Si_i in amorphous Ta50C25N25, relaxed from the largest voids, mean over sites by r²SCAN (remark: not checked against measurements; a learned potential made the glass; the glass settled further at some sites) -> solution energy relative to bulk Si 0.67 eV
S on the Si site at the (114)[1-10] symmetric tilt grain boundary in C11b MoSi2, substituting for Si 3.5 Å from the boundary plane, one solute atom per 0.81 nm² by r²SCAN (remark: not checked against measurements) -> bulk-to-segregation-site energy difference for the solute, substitutional in bulk MoSi2 as reference (negative = exothermic segregation) -0.50 eV
amorphous InGaZnO4 (cooled at 3 K/ps), O atom (bonded to 2 Ga and 2 Zn; 2.82 Å from the defect) at an O vacancy (charge +2; the missing O was bonded to 1 Ga and 2 Zn; nearest metals Ga at 2.0 Å, Zn at 2.1 Å, Zn at 2.7 Å, Ga at 3.1 Å and Ga at 3.1 Å) by r²SCAN (remark: not checked against measurements; a learned potential made the glass; the structure isn't a minimum in HSE06; includes a lasting rearrangement of the glass; without the cell's charged background, about 0.2 eV higher per unit of positive charge; with the core hole its sign may differ) -> O 1s binding energy shift without final-state effects, relative to the O average in the defect-free film -0.03 eV, defect-induced initial-state shift in the O 1s binding energy of the same atom -0.18 eV
polar o-phase (Pca21) HfO2 (110) film with 8 layers of metal ions and vacuum on both sides, polar axis c, with 3 × (O replaced by NH) on each face per 36 Å² cell by r2SCAN+rVV10 (remark: not checked against measurements) -> average bond length in cation layer 1 from the surface (averaged over both surfaces) 2.090 Å, average bond length in cation layer 2 from the surface (averaged over both surfaces) 2.115 Å, average bond length in cation layer 3 from the surface (averaged over both surfaces) 2.141 Å, average bond length in cation layer 4 from the surface (averaged over both surfaces) 2.125 Å
(Mg, Hf)-codoped w-AlN with Mg on 4.17% and Hf on 4.17% of cation sites, stress-free, one quasi-random Al44Mg2Hf2N48 cell, single domain by HSE06 (remark: the same calculation in r2SCAN+rVV10 missed its lab check) -> d33 7.0 pm/V, d31 -2.8 pm/V, d15 -2.7 pm/V, film piezoelectric modulus d33,f under substrate clamping, along c 5.12 pm/V
OH-terminated amorphous SiO2 (4.1 OH nm⁻²), reaction [CH3O3S]* + Ru(EtCp)2 → EtCp* + [CH3O3S]Ru(EtCp) (Ru(EtCp)2 = bis(ethylcyclopentadienyl)ruthenium) at a full inhibitor layer of methanesulfonic acid (bound by MeSO3H + OH* → CH3SO3* + H2O; 3.4 per nm²), less one molecule per cell,, 1.45 nm² cell, gas at 10 Pa by transition-state theory on optB88-vdW//r2SCAN+rVV10 (remark: not checked against measurements; from a constrained structure, not a true saddle; one patch of a glass that a learned potential made; the constraint may raise the top; the slab has a lower form; with estimated vibrations) -> log10 of the rate constant from the adsorbed state in s⁻¹ at 250 °C -24.2
Be + Br system (two neutral atoms in free space), lowest electronic state found by scalar-relativistic r2SCAN -> highest occupied one-electron energy level at an internuclear separation of 0.1 Å -3.00 eV, highest occupied one-electron energy level at an internuclear separation of 0.125 Å -2.84 eV, highest occupied one-electron energy level at an internuclear separation of 0.15 Å -2.78 eV, highest occupied one-electron energy level at an internuclear separation of 0.2 Å -2.80 eV, highest occupied one-electron energy level at an internuclear separation of 0.25 Å -2.88 eV, highest occupied one-electron energy level at an internuclear separation of 0.3 Å -2.93 eV
a free-standing (111) film of 5 cation layers cut from cubic P-43m ZrO2, at -6% biaxial strain, bare, held to its symmetry by r2SCAN on r2SCAN+rVV10 geometries (remark: not checked against measurements; keeps its phase only while its symmetry is held) -> difference in vacuum energy level, positively poled face minus negatively poled face -0.19 eV
Si-I, point defect Sc(Si), charge 0, spin 1/2, about Cs symmetry, nucleus: Si with 4 Si at 2.35 to 2.36 Å, 7.17 Å from the atom with the most spin, mean of 2 alike by HSE06 (remark: sensitive to the k-mesh) -> ∫(ρ↑ − ρ↓) dV over the atom's Voronoi cell 0.009 electrons, p-orbital spin population in the atom's PAW sphere 0.003 electrons
Hf4Al3 (P6/mmm), r2SCAN structure by LAK + Boltzmann transport with a constant mean free path (remark: not checked against measurements) -> transverse orbital magnetoresistance ratio averaged over three axes for field times mean free path of 100 T nm 2.0 %, transverse orbital magnetoresistance ratio averaged over three axes for field times mean free path of 1000 T nm 41 %, longitudinal orbital magnetoresistance Δρ/ρ at Bℓ = 100 T nm, averaged over three axes 0.72 %, longitudinal orbital magnetoresistance Δρ/ρ at Bℓ = 1000 T nm, averaged over three axes 21 %
gaseous TiMeF, name: fluoro(methyl)titanium by binary-encounter-Bethe (BEB) theory on Hartree-Fock orbitals with an ωB97M-V threshold (remark: not checked against measurements; Hartree-Fock's electronic state may differ from DFT's) -> total ionization cross section at an incident electron energy of 50 eV 7.18 Å², total ionization cross section at an incident electron energy of 70 eV 7.72 Å², total ionization cross section at an incident electron energy of 100 eV 7.68 Å², total ionization cross section at an incident electron energy of 200 eV 6.38 Å², total ionization cross section at an incident electron energy of 500 eV 3.92 Å², total ionization cross section at an incident electron energy of 1000 eV 2.42 Å²
heavily doped GaAs (F-43m) with 3.7% substitution of As by Ge ([Ge] = 8.1×10²⁰ cm⁻³), periodic array of neutral dopants, at the undoped r2SCAN lattice, no spin-orbit coupling by LAK on r2SCAN geometries (remark: not checked against measurements) -> ratio of free-hole concentration to dopant concentration 1
wurtzite GaN with 33.3% In on the cation sublattice, stress-free, one quasi-random Ga32In16N48 cell, single domain by LDA (remark: not checked against measurements) -> elastic constant C11 306 GPa, elastic constant C12 129 GPa, elastic constant C13 102 GPa, elastic constant C33 335 GPa, elastic constant C44 76 GPa
the gas-phase reaction GaCl2Br → GaClBr + Cl by CCSD(T)//PBE0-D3(BJ) (remark: not checked against measurements) -> BDE at 298 K 399.5 kJ/mol
SF6 adsorbed on the clean Cu(111) surface, coverage 1.14 per nm², reacted: split into SF3 (unbound) and 3 × F (on Cu), 3 S-F bonds opened by vdW-DF2 (remark: the same calculation in r2SCAN+rVV10 missed its lab check; other products may be lower) -> energy change on reactive adsorption of the gas-phase molecule (negative if exothermic) -3.20 eV
BiPd (P21/c), r2SCAN structure, axes a < c < b by PBEsol + Boltzmann transport with a constant mean free path (remark: not checked against measurements) -> transverse orbital magnetoresistance ratio averaged over three axes for field times mean free path of 100 T nm 3.6 %, transverse orbital magnetoresistance ratio averaged over three axes for field times mean free path of 1000 T nm 63 %, longitudinal orbital magnetoresistance Δρ/ρ at Bℓ = 100 T nm, averaged over three axes 1.9 %, longitudinal orbital magnetoresistance Δρ/ρ at Bℓ = 1000 T nm, averaged over three axes 32 %
gaseous GeI4, name: germanium tetraiodide by ωB97X-D3(BJ) -> centre-to-ligand Ge–I distance 2.467 Å, narrowest I–Ge–I angle 109 deg, largest I–Ge–I bond angle 110 deg
the aqueous equilibrium [Co(OH)3(H2O)]⁻ ⇌ [Co(OH)4]²⁻ + H⁺ by ωB97M-V/C-PCM//B3LYP-D4 with no outer waters and a literature proton hydration energy (remark: the same calculation in ωB97M-V/SMD missed its lab check) -> acidity constant pK_a at 25 °C 19.3
otherwise H-covered Ge(110), reaction SiH3CH3(g) → SiH2CH3* + H* (dissociative adsorption) at two bonded surface atoms (bare Ge and bare Ge), 1.36 nm² cell by transition-state theory on HSE06-D3(BJ)//r2SCAN+rVV10 (remark: r2SCAN+rVV10 missed its lab check on barriers) -> log10 of the reaction rate per free site in s⁻¹ from the gas at 1 Torr and 300 °C -0.7, log10 of the reaction rate per free site in s⁻¹ from the gas at 1 Torr and 400 °C -0.3, log10 of the reaction rate per free site in s⁻¹ from the gas at 1 Torr and 500 °C 0.0, log k (base 10, s⁻¹) referenced to the adsorbed state, T = 300 °C 5.4, log k (base 10, s⁻¹) referenced to the adsorbed state, T = 400 °C 6.4, log k (base 10, s⁻¹) referenced to the adsorbed state, T = 500 °C 7.1
wurtzite AlN, point defect Cl(N), charge -1, spin 1/2, about Cs symmetry, nucleus: Al with 3 N at 1.88 to 1.97 Å and 1 Cl at 2.36 Å, 2.94 Å from the atom with the most spin, mean of 2 alike by HSE06 (remark: the isotropic part lacks core polarization) -> isotropic hyperfine parameter a for ²⁷Al 218 MHz, ²⁷Al dipolar hyperfine coupling b (A∥ = a_iso + 2b) 16.9 MHz
gaseous InH2(iPr)⁺, doublet, cation of: dihydrido(isopropyl)indium by ωB97X-D3(BJ) -> centre-to-ligand In–H distance 1.674 Å, centre-to-ligand In–C distance 2.461 Å, smallest angle subtended at indium by its carbon and hydrogen neighbours 100 deg, largest ∠C–In–H 101 deg, H–In–H angle 159 deg
RhH(PF3) adsorbed on Al/Rh-terminated RhAl(110) by RPBE//rev-vdW-DF2 (remark: the same calculation in rev-vdW-DF2 missed its lab check) -> energy of formation from Rh(s), HF(g), PH3(g) and H2(g) -2.08 eV
wurtzite GaN with In on 33.3% of the cation sites, (0001) film at -1% biaxial strain, one quasi-random Ga32In16N48 cell, single domain by r²SCAN (remark: not checked against measurements) -> elastic constant C11 314 GPa, elastic constant C12 136 GPa, elastic constant C13 100 GPa, elastic constant C33 343 GPa, elastic constant C44 75 GPa
NH3 adsorbed on Ru(0001) precovered with 11.8 O per nm², 1.02 nm² cell by rev-vdW-DF2 -> net Bader charge of the adsorbate 0.23 e, ΔWF on adsorption -0.82 eV, highest harmonic vibrational frequency of the adsorbate 3409 cm^-1
initially bare Si0.5Ge0.5(100), with buckled dimers (p(2×2)), after adsorbing 13.1 Br per nm², removal of one surface atom as GeBr4(g), 1.23 nm² cell by HSE06//r2SCAN+rVV10 (remark: not checked against measurements; a rebuilt layer, which a real surface needn't reach; an upper bound; one random arrangement of the alloy) -> removal energy at the easiest site found, with any ligands taken from the surface 0.68 eV
the reaction SiH2N(CH3)2* → SiHN(CH3)2* + H* on Mo(111) by harmonic transition-state theory on r2SCAN+rVV10//rev-vdW-DF2 (remark: the same calculation in rev-vdW-DF2 missed its lab check on barriers) -> log10 kf(200 °C) in s⁻¹ 10.8, log10 kf(300 °C) in s⁻¹ 11.3, log10 kf(400 °C) in s⁻¹ 11.6, log10 of the reverse reaction rate per site in s⁻¹ at unit coverages and 300 °C 8.8
amorphous oxide with a metal composition of In:Ga:Zn = 1:1:4, O atom (bonded to 1 In and 3 Zn; 3.00 Å from the defect) at an O vacancy holding two H (charge 0; as two H on metals; the missing O was bonded to 1 Ga and 2 Zn; nearest metals Zn at 1.8 Å, Zn at 1.9 Å, Ga at 2.4 Å, Zn at 3.3 Å and Ga at 3.3 Å) by r²SCAN (remark: such values missed their lab check; a learned potential made the glass) -> ¹⁷O quadrupole coupling constant (C_Q) 1.61 MHz, EFG asymmetry parameter η 0.31
the gas-phase dissociative electron attachment e⁻ + FeCpH(CO) → FeCpH⁻ + CO by PBE0-D3(BJ)//ωB97X-D3(BJ) (remark: not checked against measurements) -> thermochemical onset at 0 K 0.26 eV
non-crystalline In-Ga oxide of metal composition In:Ga = 1:1, O atom (neighbours Ga at 1.87 Å (which has 4 O), Ga at 1.91 Å (6 O), In at 2.06 Å (6 O)), defect-free, quenched sample 3, 1 eV broadening, energy scale calibrated to ZnO's measured peak by r2SCAN with half a core hole (remark: such values missed their lab check; a learned potential made the glass) -> O K-edge absorption onset at a cross section of 0.25 Mb 532.16 eV, O K-edge absorption centroid position in the 528–548 eV window 539.43 eV, oxygen K-edge absorption peak energy (1st of 3 peaks) 535.3 eV, photon energy of O K-edge absorption peak 2 of 3 539.2 eV, energy of the 3rd of 3 peaks in the O K-edge XAS spectrum 542.4 eV
amorphous Al2O3 with 7.2 F/nm², reaction Al(CO)* + 3 F* → Al vacancy + AlF3(CO)(g) at a top Al atom (originally bonded to 2 O and 2 F), 1.11 nm² cell by rev-vdW-DF2//r2SCAN+rVV10 (remark: not checked against measurements; a state may be metastable; one patch of a glass that a learned potential made; the surface is metastable, as it has a lower form) -> energy to desorb the etch product 2.28 eV
C dangling bond (backed by three Si, a C adatom over a second-layer C) near the interface of nitrided SiO2 on the polar faces of 4H-SiC, 0.5 Å into the amorphous SiO2 from interface 1, the Si face, (0001), of 4H-SiC against nitrided SiO2, total charge +1, reaction: C-H + H in a bond of the channel → bare C + H2 by r2SCAN + harmonic transition-state theory (remark: one path at one site in one model; the bonds that change differ from those named; an end point may not be fully relaxed; more than one step, with one saddle converged; only H's modes are counted; no tunnelling; the same calculation in HSE06 missed its lab check) -> factor by which the forward reaction is faster with hydrogen than with deuterium at 125 °C 3.3, factor by which the forward reaction is faster with hydrogen than with deuterium at 400 °C 2.1
bare W(110) surface, reaction HfCp2Me2 → Hf(C5H5)2Me* + Me* (HfCp2Me2 = bis(cyclopentadienyl)dimethylhafnium) at a full inhibitor layer of aniline (bound by aniline → C6H6N* + ½ H2; 2.0 per nm²), 1.48 nm² cell, gas at 10 Pa by transition-state theory on r2SCAN+rVV10 (remark: not checked against measurements; from a constrained structure, not a true saddle; the product can fall back, so it assumes a further step that takes 1 s; with estimated vibrations) -> log10 of the net turnover frequency in s⁻¹ at 150 °C, neglecting competing reactions -14.2, log10 of the net turnover frequency in s⁻¹ at 250 °C, neglecting competing reactions -14.6, log10 of the net turnover frequency in s⁻¹ at 350 °C, neglecting competing reactions -14.9